Computed values

Calculations on CsRbTlInO4 (No. 10) with r²SCAN yield a lowest optical phonon at the zone centre (negative if imaginary) of 60.86 cm⁻¹, a mean electronic relative permittivity of 4.423 and a long-wavelength refractive index (mean over directions) of 2.103.

With PBEsol, we obtain for Ga2AlPAs2 (No. 119) (external pressure of 1 GPa) a lowest optical phonon at the zone centre (negative if imaginary) of 75.67 cm⁻¹, a mean lattice thermal conductivity at 300 K of 36.22 W/(m K), a lattice thermal conductivity across the c axis at 300 K of 39.92 W/(m K) and a mean lattice thermal conductivity at 300 K with a single isotope of each element of 37.03 W/(m K).